Task: estimate the GGA-PBE result for NiPd [P-3m1] (2 + 2 superlattice).
Answer: enthalpy of formation 0.1 eV/atom

Task: estimate the SevenNet-0 (machine-learned potential) result for CoFeNi$_2$PdPt$_3$ [Pmm2] (superlattice period 1 + 1).
Answer: cell volume per atom 13 Å3/atom

Q: What does HSEsol give for a nanosheet of GeSSb$_2$Te$_3$ (remark: doubtful)?
A: The ionisation energy is 4.7 eV.

Task: estimate the PBE+D3(BJ) result for a nanosheet of SSeW (bilayer, 0° twist, S atop Se).
Answer: adhesion energy between the two layers 0.370 J m⁻²

Task: estimate the PBE+D3(BJ) result for a sheet of PbI2 (two layers, parallel, I over Pb).
Answer: adhesion energy between the two layers 0.186 J m⁻²

Task: estimate the r²SCAN+D3(BJ) result for a nanosheet of S$_2$Sn (bilayer, 0° twist, S atop Sn).
Answer: conduction band minimum below the vacuum level 5.4 eV

Q: What does LDA give for PdPtGeSi [Pm] (1 + 1 superlattice) (remark: doubtful: it includes the strain energy of another functional's geometry)?
A: The enthalpy of formation is -0.6 eV/atom.

Task: estimate the HSE result for a nanosheet of S$_2$Zr (two monolayers stacked with a 180° twist, sulfur above deeper-lying sulfur).
Answer: ionisation energy 7.0 eV